| compound | space group | case | method | calculated direct band gap [eV] |
|---|---|---|---|---|
| HfZrGe2O8 | I-4m2 | - | DFT-PBE | 3.859 |
| Ta3NbO10 | Pm | -1% biaxial strain in the (001) plane | PBE+rVV10L | 2.571 |